Calculations on In on the Zn site in ZnNi2Se4 (I41/amd, tetragonal) (1 out of 4) with HSE12 yield an electronic density of states near the Fermi level (within about 0.4 eV) of 0.460 states/eV per atom.
With DFT (PBEsol), we obtain for Cr on the vanadium site in Y2VO5 (C2/c, monoclinic) (1 out of 4) a substitutional energy of 1.49 eV.
Calculations on the (0001) face of TiCo3 (P63/mmc, hexagonal) (d_slab = 6.2 Å) with PBEsol+SOC yield an electronic density of states near the Fermi level (within about 0.2 eV) of 1.158 states/eV per atom, a maximum local spin moment of 1.235 μB and a maximum absolute local orbital moment of 0.063 μB.
Calculations on the (100) face of Mg2ScCu (I4/mmm, tetragonal) (d_slab = 8.9 Å) with PET-OMat-S (machine-learned potential) yield a γ_surf of 0.98 J m-2.
With M06, we obtain for BaLaNO (R3m, rhombohedral) a calculated max. energy gap near EF of 2.657 eV and a calculated gap between the highest occupied and lowest unoccupied levels of 2.657 eV.
Calculations on the (001) surface of MgAgF4 (P21/c) (13.5 Å film) with DFT (r2SCAN) yield a γ_surf of 0.65 J m-2.
With rev-vdW-DF2, we obtain for O on the C site (site 2 of 2) in Ta4AlC3 MAX phase (16.7% O doping) (remark: doubtful: the cells may differ in a second way, such as a distortion that only some of them made, so their differences needn't come from the stated change) an electronic density of states near the Fermi level (within about 0.4 eV) of 0.358 states/eV per atom.
With DFT (r2SCAN), we obtain for Ba3FeRuO8 (R3m, rhombohedral) (remark: doubtful: the cell and its end members may not have kept one structure) a mixing energy relative to Ba3Fe2O8 and Ba3Ru2O8 in the R-3m structure of -28.74 meV/atom.
With hybrid DFT (HSE06), we obtain for SnGeO3 (R-3, rhombohedral) a calculated VBM–CBM gap of 3.57 eV.
Calculations on HgMnF6 (C2/m, monoclinic) with BEEF-vdW (remark: doubtful: the cells may be in different spin or electronic states, so their differences needn't come from the stated change) yield a calculated VBM–CBM gap of 1.93 eV.
Calculations on Bi on the Ta site (site 1 of 4) in Ta5Nb2MoC8 (C2/m, monoclinic) (1 out of 10) with DFT (LDA) yield an electronic density of states near the Fermi level (within about 0.4 eV) of 0.358 states/eV per atom.
With DFT (PBEsol), we obtain for a (11-20)-oriented film of La2PdCuO6 (ca. 8 Å thick) a total magnetic moment per atom of 0.02 μB per atom.
With PBEsol+DMFT, we obtain for P on the Te site in Ti3S5Te (P3m1, trigonal) (1 out of 4) a maximum long-time d-shell magnetic moment in the paramagnetic phase of 0.074 μB and a highest instantaneous on-site magnetic moment of the d electrons of 1.525 μB.
Calculations on Ti3Se (I-4) with DFT (PBEsol) yield an elastic stiffness coefficient c33 of 257.9 GPa, an elastic stiffness coefficient c44 of 57.68 GPa, a Voigt-Reuss-Hill Poisson ratio ν_VRH of 0.301, a polycrystalline P-wave velocity of 6.203 km s⁻¹, a polycrystalline transverse sound velocity of 3.309 km s⁻¹ and a θD from the mean sound velocity of 438.8 K.
With rVV10, we obtain for Nb on the Mo site (next to 4 S and 2 Se) in Mo2V2S3Se5 (Pm, monoclinic) (1 out of 4) an electronic density of states near the Fermi level (within about 0.4 eV) of 0.607 states/eV per atom, an electron spin polarization in an energy window around EF of -1.76 %, a net spin magnetic moment per cell of 0.778 μB and a maximum local spin moment of 0.282 μB.
With PBEsol+D3(BJ), we obtain for Cd on the Ag site in Ag2HgGeSe3Te (Cm, monoclinic) (1 out of 8) (remark: doubtful: it includes the strain energy of another functional's geometry) a substitutional energy of -0.58 eV.
Calculations on the (11-20) face of SrMgAg2In2 (P-3m1, trigonal) (d_slab = 9.4 Å) with DFT (PBEsol) yield a workfunction of 3.78 eV.
With vdW-DF3-opt2, we obtain for Al substituting for Zn (next to 4 S) in Mg2Zn2S3Se (R3m) (1 in 8) (remark: doubtful: it includes the strain energy of another functional's geometry) a substitutional energy of 0.68 eV.
With hybrid DFT (HSE06), we obtain for As on the N site in Ca2NiN2 (I4/mmm, tetragonal) (1 out of 12) a unit-cell parameter a of 3.628 Å, a lattice constant c of 12.39 Å, an average distance from the impurity site to its closest neighbour of 2.145 Å and a per-atom volume change ΔV/V0 of 5.613 %.
Calculations on P on the S site in CsAcS2 (R-3m, rhombohedral) (1 out of 14) with TASK yield a net spin magnetic moment per cell of 0.992 μB and a maximum local spin moment of 0.353 μB.
Calculations on Sc on the vanadium site in WVS4 (P-3m1, trigonal) (1 out of 6) with r2SCAN+rVV10 yield an electronic density of states near the Fermi level (within about 0.4 eV) of 0.174 states/eV per atom, an electron spin polarization in an energy window around EF of 14.35 %, a net spin magnetic moment per cell of 4.143 μB and a maximum local spin moment of 0.987 μB.
Calculations on Ta2V2C3 (P-1) with DFT (r2SCAN) yield a unit-cell parameter a of 3.064 Å, a cell parameter along the b axis of 5.201 Å and a lattice constant c of 5.377 Å.
When undoped ZnSe (wurtzite, P63mc) is measured, the band gap is 2.8 eV (0 K, direct). With HISS, we obtain for Fe substituting for Zn in wurtzite ZnSe (P63mc) (12.5% Fe) a calculated max. energy gap near EF of 2.804 eV, a calculated gap between the highest occupied and lowest unoccupied levels of 2.804 eV, a net spin magnetic moment per cell of 4 μB and a maximum local spin moment of 3.638 μB.
Calculations on the (110) face of V3Au2 (I4/mmm, tetragonal) (d_slab = 8.6 Å) with r2SCAN+SOC yield a workfunction of 4.71 eV.
With v2-sregTM, we obtain for SrMgAuAg (R3m, rhombohedral) an electronic density of states near the Fermi level (within about 0.2 eV) of 0.462 states/eV per atom and a mean carrier speed at the Fermi energy of 7.413 10⁵ m/s.
With DFT (r2SCAN), we obtain for Mg4Hf4CuAg3Zn4 (P-43m) a mass density of 8.694 g/cc, an average nearest-neighbor distance ⟨dNN⟩ of 2.791 Å, a unit-cell parameter a of 6.533 Å, an average nearest-neighbor distance around Cu (CN = 8) of 2.774 Å and an average nearest-neighbor distance around Ag (CN = 8) of 2.848 Å.
Calculations on Si substituting for Ge in BaMg2Zn2Ge2 (R-3m) (1 in 8) with DFT (PBEsol) yield a substitutional energy of 0.33 eV.
With DFT (r2SCAN), we obtain for AcGaF6 (R-3m, rhombohedral) an average electron effective mass of 0.48 m_e.
Calculations on NbSi2C3 (Imm2, orthorhombic) with HSEsol yield an electronic density of states near the Fermi level (within about 0.2 eV) of 0.299 states/eV per atom.
Calculations on Ba8AgAs5 (I-4, tetragonal) with r2SCAN+D3(BJ) yield a calculated max. energy gap near EF of 1.225 eV and a calculated gap between the highest occupied and lowest unoccupied levels of 1.225 eV.
Calculations on Hf on the Al site in D03-ordered triiron aluminide (1 out of 8) with DFT (PBEsol) yield a substitutional energy of 0.76 eV.
With DFT (r2SCAN), we obtain for the (001) face of TaNbWMo3 (P21/m, monoclinic) (d_slab = 8.5 Å) an electronic density of states near the Fermi level (within about 0.2 eV) of 0.886 states/eV per atom.